When the fcc Ir Σ5(001) twist GB with Co solute (solute coverage of 1.35 nm⁻²) is calculated with DFT (PBEsol) (remark: the same calculation in r2SCAN missed its lab check), the E_seg at the most stable site (reference: most stable site in bulk Ir, negative = bound) is -0.23 eV.

When diffusive transport of nitrogen along the Ir(111)/TiN(111) coincidence interface (TiN terminated by Ti) (near-coincidence 16:13 cell, rotated through 13.9°, TiN layer under 0.8% and 0.8% in-plane strain) is calculated with DFT (r2SCAN) (remark: this method missed its lab check; an idealized interface), the segregation energy from the energetically most favorable site in bulk iridium (negative if exothermic) is -2.58 eV.